1. diamond cubic Si in No. 227, Ni at a substitutional site (NiSi), charge -2, spin 1, about C3v symmetry, nucleus: Si with 4 Si at 2.36 to 2.37 Å, 3.8 Å from the atom with the most spin, mean of 6 alike: PBEsol on HSE06 geometries (remark: the isotropic part lacks core polarization) isotropic ²⁹Si hyperfine coupling a -14.0 MHz, axial ²⁹Si hyperfine coupling b (A∥ = a + 2b) -1.65 MHz
2. beta-Si₃N₄, vacancy–C complex (VN–CN), charge -1, spin 1/2, on the N site with 3 Si at a mean 1.73 Å and the N site with 3 Si at a mean 1.74 Å, about Cs symmetry, nucleus: Si with 3 N at 1.75 to 1.77 Å, with the most spin: r2SCAN on HSE06 geometries (remark: the isotropic part lacks core polarization) isotropic ²⁹Si hyperfine coupling a -887 MHz, axial ²⁹Si hyperfine coupling b (A∥ = a + 2b) -46.7 MHz
3. 4H-SiC in P63mc, B on C's site, 4H polytype, charge 0, spin 1/2, on the quasi-cubic site of C, about C1 symmetry, nucleus: Si with 3 C at 1.87 to 1.91 Å and 1 B at 1.97 Å, 1.97 Å from the atom with the most spin: PBEsol on HSE06 geometries (remark: the isotropic part lacks core polarization) isotropic ²⁹Si hyperfine coupling a -14.7 MHz, axial ²⁹Si hyperfine coupling b (A∥ = a + 2b) -10.9 MHz
4. low quartz (SiO₂), C replacing Si (CSi), charge -1, spin 1/2, about C1 symmetry, nucleus: Si with 4 O at 1.60 to 1.63 Å, 2.9 Å from the atom with the most spin: r2SCAN on HSE06 geometries (remark: this charge is never the stable one; the isotropic part lacks core polarization) isotropic ²⁹Si hyperfine coupling a -65.6 MHz, axial ²⁹Si hyperfine coupling b (A∥ = a + 2b) -4.16 MHz